First-principles data

GaInSc2N4 (P21/m), -2.4% biaxial strain in the (001) plane, other dimensions held by PBE0 -> calculated bandgap 3.25 eV
AgNbZrLi (Pmm2), +2% biaxial strain in the (100) plane, other dimensions held by DFT (PBE) (remark: doubtful) -> total energy per atom referenced to zero strain 7.592 meV per atom